According to r2SCAN, cubic SnRaO₃ (No. 221) has a magnetic moment of 0.00 Bohr magnetons per atom.